Simulation summary

r²SCAN predicts that tetragonal cesium potassium iron hydride CsK₂FeH₆ (I4/mmm) has a theoretical band gap of 1.16 eV.

r²SCAN+rVV10 gives triclinic C₇H₁₆AgN₃O₄ (P1̄) a minimum nitrogen–hydrogen bond distance d_min of 1.02 Å, a minimum carbon–hydrogen bond distance d_min of 1.09 Å, a minimum oxygen–nitrogen bond distance d_min of 1.25 Å, a minimum carbon–oxygen bond distance d_min of 1.42 Å and a minimum silver–nitrogen bond distance d_min of 2.12 Å.

r²SCAN+U gives TiV2MoO6 (R3) an average volume per atom of 10.7 Å³/atom.

r²SCAN predicts that hexagonal magnesium iron boride MgFe₃B₂ (P6₄22) has a Bader volume averaged over Mg sites of 5.4 Å3, a Bader volume averaged over Fe sites of 12.8 Å3 and a Bader volume averaged over B sites of 9.4 Å3.

r²SCAN predicts that orthorhombic NbMo intermetallic (Cmmm) has an average net Bader charge per Nb atom of 0.39 e and an average net Bader charge per Mo atom of -0.39 e.

r²SCAN gives rhombohedral Y₃MgRh₈ intermetallic (R3m) a worst-axis resistivity scaling figure of merit ρ0 × λ of 16.7 ×10⁻¹⁶ Ω m².

r²SCAN+rVV10 shifted to the HSE06 gap predicts that tetragonal Ba₂SnTe₂F₂ (P4̄m2) has an ordinary index no at 589 nm (E ⊥ c) of 2.89 and a nc(589 nm) of 3.15.

r²SCAN with spin–orbit coupling gives triclinic C₁₆H₂₂STi (P1̄) a SOC-corrected r2SCAN band gap of 2.72 eV.

r²SCAN gives monoclinic calcium palladium ruthenium oxide Ca₂PdRuO₆ (C2/m) an elastic shear modulus of 51.7 GPa, a Young's modulus (Y) of 141 GPa, a ν of 0.36, a mass density of 5.48 g cm⁻³, a B of 165 GPa and a universal anisotropy index A^U of 1.2.

r²SCAN+rVV10 shifted to the HSE06 gap gives orthorhombic rubidium silver thorium sulfide RbAgThS₃ (Cmcm) a refractive index na at 589 nm of 2.49, a refractive index at 589 nm for light polarized along b of 2.27 and a nc(589 nm) of 2.49.

r²SCAN+rVV10 predicts that K4Br3Cl (Cmmm) has a minimum potassium–chlorine bond distance d_min of 3.18 Å and a minimum potassium–bromine bond distance d_min of 3.23 Å.

r²SCAN gives monoclinic thorium neptunium nitride Th₂NpN₅ (C2/c) an average net Bader charge per Th atom of 2.48 e, an average net Bader charge per Np atom of 2.44 e and an average net Bader charge per N atom of -1.48 e.

r²SCAN shifted to the HSE06 gap predicts that monoclinic CsS₂IO₈ (C2/m) has a 589 nm index of refraction with vibration direction approximately normal to (100) of 1.54, a refractive index at 589 nm for light polarized along b of 1.84 and a n (λ = 589 nm, E at 6° to c) of 1.86.

r²SCAN predicts that orthorhombic dichromium nitride (Cr₂N) (Pbcn) has an elastic modulus c44 of 112 GPa, an elastic modulus c55 of 176 GPa and an elastic modulus c66 of 117 GPa.

r²SCAN gives monoclinic tantalum niobium selenide TaNbSe₃ (P2₁/m) an average volume per atom of 20.6 Å³/atom.

r²SCAN+rVV10 gives tetragonal PbAcO₂Br (I4mm) a slope of Eg versus pressure of -27.7 meV/GPa, a theoretical slope of Eg versus the natural logarithm of volume of 0.86 eV, a theoretical derivative of the smallest direct gap with respect to ln V of -0.97 eV and a B of 31.0 GPa.

r²SCAN+U predicts that monoclinic cobalt(III) fluoride (CoF₃) (C2/c) has a Bader volume averaged over Co sites of 7.1 Å3 and a Bader volume averaged over F sites of 13.6 Å3.

r²SCAN gives orthorhombic BaMg₂Zn intermetallic (Cmcm) an energy width ΔE of the hyperbolic window of 0.00 eV and a mean imaginary part of the interband dielectric function from 800 to 2500 nm of 33.

r²SCAN gives La2MnCo2 (Immm) a formation energy from the elements of 0.07 eV/atom.

r²SCAN predicts that tetragonal calcium platinum aluminum germanide Ca₂Pt₃Al₄Ge (P4̄m2) has a volume-normalized absorption cross section of a small nanosphere in water (400–700 nm) of 24 μm²/μm³ and a volume-normalized absorption cross section of a small nanosphere in water (700–1350 nm) of 4.6 μm²/μm³.

r²SCAN gives tetragonal CaIn₆ intermetallic (P4/nbm) a colour parameter L* of 88, an a* value of -1, a CIELAB yellow-blue coordinate b* of -1 and a chroma (C*ab) of 1.

r²SCAN predicts that HfTiPd2Sn2 (Pm) has an elastic modulus c11 of 216 GPa, an elastic modulus c12 of 79.2 GPa, an elastic modulus c13 of 102 GPa, an elastic modulus c22 of 217 GPa, an elastic modulus c23 of 102 GPa and an elastic modulus c33 of 194 GPa.

r²SCAN+rVV10 predicts that trigonal La₃PTe₂ (P3̄m1) has a La 5d partial density of states at the Fermi level per eV per La atom of 0.67, a La 4f partial density of states at the Fermi level per eV per La atom of 0.13, a P 3p partial density of states at the Fermi level per eV per P atom of 0.078, a Te 5s partial density of states at the Fermi level per eV per Te atom of 0.003 and a Te 5p partial density of states at the Fermi level per eV per Te atom of 0.068.

r²SCAN predicts that Y2Rh7P4 (Pmn21) has a minimum rhodium–phosphorus bond distance d_min of 2.22 Å and a minimum yttrium–phosphorus bond distance d_min of 2.91 Å.

r²SCAN+rVV10 gives orthorhombic C₃H₃Cu₃I₃N₃ (Pnma) an effective mass of electrons along the crystallographic b axis of 3.3 m_0, an electron effective mass me* along the a direction of 8.4 m_0 and a me* along c of 9.2 m_0.

r²SCAN predicts that SrCa5Pd6 (Immm) has an imaginary part of the interband dielectric function at 3 eV of 5.5 and an imaginary part of the interband dielectric function at 5 eV of 3.8.

HSE06 gives orthorhombic KBe₂AsH₂ (Cmcm) a theoretical min. direct gap of 3.40 eV and a theoretical band gap with SOC of 3.10 eV.

r²SCAN gives cubic VCrMnAl intermetallic (F4̄3m) a colour parameter L* of 75, an a* value of 1, a CIELAB yellow-blue coordinate b* of -5 and a chroma (C*ab) of 5.

r²SCAN gives orthorhombic Sr₃Pd₃Ga₂ intermetallic (Pnma) a formation energy from the elements of -0.72 eV/atom.

r²SCAN predicts that HfRhPtCu (Pmmm) has an elastic modulus c11 of 316 GPa, an elastic modulus c12 of 165 GPa, an elastic modulus c13 of 180 GPa, an elastic modulus c22 of 300 GPa, an elastic modulus c23 of 155 GPa and an elastic modulus c33 of 311 GPa.

r²SCAN with spin–orbit coupling gives monoclinic La(OH)S (P2₁/m) a VB spin splitting of 0.00 meV, a coefficient α of the SOC-induced valence-band spin splitting of 0.00 eV Å, a spin-splitting energy ΔE (CB) of 0.00 meV and a spin-splitting coefficient α for conduction electrons of 0.00 eV Å.

r²SCAN predicts that monoclinic magnesium aluminum silicide Mg₂AlSi (P2₁/m) has an imaginary part of the interband dielectric function at 3 eV of 24 and an imaginary part of the interband dielectric function at 5 eV of 4.0.